Computed values

ZrRh5In4 [P4/mmm] by GGA-PBEsol → V/N 16.5 Å3/atom